Computed values

compound & symmetry & case & method & remark & formation enthalpy [eV/atom] & experiment \\
\hline
Sc2SiSe & Cmcm & - & DFT (LDA) & doubtful: it includes the strain energy of another functional's geometry & -1.36 & - \\
Cs2PbCl2Br2 & I4/mmm & - & DFT-PBEsol & - & -1.64 & - \\
ZrNiSi & Imm2 & - & MS1 & doubtful: it includes the strain energy of another functional's geometry & -0.81 & - \\
InVSe2 & P-6m2 & - & DFT-HSE06 & doubtful: it includes the strain energy of another functional's geometry & -0.64 & - \\
MgSb2F8 & C2/m & ultrathin sheet, 1L nanosheet & SCAN & doubtful: it includes the strain energy of another functional's geometry & -2.80 & - \\
HfZrIr2Sn2 & Pmn21 & - & SCAN & doubtful: it includes the strain energy of another functional's geometry & -0.67 & - \\
BeCdSe2 & Pmc21 & - & DFT-PBEsol & - & -0.64 & - \\
SrMg2In6 & Immm & - & r2SCAN+SOC & doubtful: it includes the strain energy of another functional's geometry & -0.25 & - \\
Au3Cu & Pmmm & - & PET-MAD-S 1.6 (machine-learned potential) & - & -0.03 & Au3Cu (phase not stated): formation enthalpy -16.1 kJ/mol (298 K) \\
La3SeO3 & R-3 & - & DFT-r2SCAN & - & -3.28 & - \\
YNi2Sb2 & P4/nmm & - & DFT (LDA) & doubtful: it includes the strain energy of another functional's geometry & -0.63 & - \\
Li2BaAs2 & I4/mmm & - & DFT-PBEsol & - & -0.89 & - \\
ScFe3 & R-3m & - & DFT-r2SCAN & - & -0.10 & - \\
Sb6SSe3Te5 & Cm & ultrathin sheet, 1L nanosheet & rVV10 & - & -0.10 & - \\
Ru4IrNiAl4 & P4mm & - & DFT (LDA) & doubtful: it includes the strain energy of another functional's geometry & -0.47 & - \\
BaMg2P2O8 & R-3 & - & rMS-RPBEl & doubtful: it includes the strain energy of another functional's geometry & -2.62 & - \\
Mg2MnGaN4 & Pmn21 & - & DFT-r2SCAN & - & -0.65 & - \\
PdSe6I2 & P-1 & - & r2SCAN+D3(BJ)-ATM & - & -0.19 & - \\
Ca5Pd2 & C2/c & - & r2SCAN+D3(BJ)-ATM & - & -0.48 & - \\
BaAsF & Cmcm & - & r2SCAN+D3(BJ) & doubtful: it includes the strain energy of another functional's geometry & -2.64 & - \\
Rb2LiCrBr6 & P-3m1 & - & MS1 & doubtful: it includes the strain energy of another functional's geometry & -1.57 & - \\
Hf2Ti3CN4 & I4mm & - & rMS-RPBEl & doubtful: it includes the strain energy of another functional's geometry & -1.48 & - \\
Zr4GaSi & P4/mcc & - & SevenNet-0 (machine-learned potential) & - & -0.60 & - \\
Pd3Al & P4/mbm & - & PET-OMat-S (machine-learned potential) & - & -0.65 & - \\